Q: What does DFT (r2SCAN) give for Ag3CuPt6Ti2 [Cm]?
A: The average distance from Ag to its 12 nearest neighbors is 2.808 Å and the average distance from Cu to its 12 nearest neighbors is 2.774 Å.

Task: estimate the DFT-PBEsol result for NiPt2Ag2Fe5 [Pmm2].
Answer: average distance from Ag to its 12 nearest neighbors 2.700 Å

Task: estimate the DFT (r2SCAN) result for Al4Ag3Cu2 [Fmm2].
Answer: average distance from Ag to its 12 nearest neighbors 2.778 Å

Task: estimate the DFT (r2SCAN) result for PtAg3Ta [Cm].
Answer: average distance from Ag to its 12 nearest neighbors 2.883 Å and average distance from Pt to its 12 nearest neighbors 2.876 Å

Q: What does DFT-PBEsol give for Au2Ag3Pd5Sn2 [Cm]?
A: The average distance from Ag to its 12 nearest neighbors is 2.863 Å and the average distance from Pd to its 12 nearest neighbors is 2.856 Å.

Q: What does DFT (r2SCAN) give for RhAg5Ir8 [Amm2]?
A: The average distance from Ag to its 12 nearest neighbors is 2.848 Å.

Task: estimate the DFT (r2SCAN) result for Au3Ag5Rh [Imm2].
Answer: average distance from Ag to its 12 nearest neighbors 2.886 Å

Q: What does DFT (r2SCAN) give for PtCdAg3 [Cm]?
A: The average distance from Ag to its 12 nearest neighbors is 2.900 Å and the average distance from Cd to its 12 nearest neighbors is 2.903 Å.

Task: estimate the DFT-PBEsol result for Al4Ag3CuCo2 [Amm2].
Answer: average distance from Ag to its 12 nearest neighbors 2.731 Å

Q: What does DFT (r2SCAN) give for Pt8AgAu [P2/m]?
A: The average distance from Ag to its 12 nearest neighbors is 2.829 Å and the average distance from Au to its 12 nearest neighbors is 2.827 Å.

Task: estimate the DFT (r2SCAN) result for Cu9AgAl2Ni3 [Cm].
Answer: average distance from Ag to its 12 nearest neighbors 2.614 Å and average distance from Al to its 12 nearest neighbors 2.593 Å

Task: estimate the DFT (r2SCAN) result for RhAg2Ir4 [Cmcm].
Answer: average distance from Ag to its 12 nearest neighbors 2.821 Å

Task: estimate the DFT (r2SCAN) result for Ir2Ag3PtNi2Al8 [Amm2].
Answer: average distance from Ag to its 12 nearest neighbors 2.779 Å

Q: What does DFT (r2SCAN) give for Ag8Li3 [C2/m]?
A: The average distance from Ag to its 12 nearest neighbors is 2.860 Å.

Task: estimate the DFT-PBEsol result for Au2Ag7PdSn2 [Cm].
Answer: average distance from Ag to its 12 nearest neighbors 2.915 Å and average distance from Pd to its 12 nearest neighbors 2.924 Å

Q: What does DFT (r2SCAN) give for Pt2Ag2Ta [Cm]?
A: The average distance from Ag to its 12 nearest neighbors is 2.853 Å and the average distance from Pt to its 12 nearest neighbors is 2.840 Å.